Simulation summary

TaNbWSi₆ (space group Fmm2) by r2SCAN meta-GGA => density of states within about 0.4 eV of the Fermi level 0.239 states/eV per atom
Hf₂CoSi₂ (space group C2/m), Ge_Si (next to 3 Co, 5 Hf and 1 Si), on 1 of 12 sublattice sites by r²SCAN+SOC => density of states within about 0.4 eV of the Fermi level 0.562 states/eV per atom